Simulation summary

- CaScPt₄ (F4̄3m): DFT (LDA) DOS within ~0.4 eV of E_F 0.666 states/eV per atom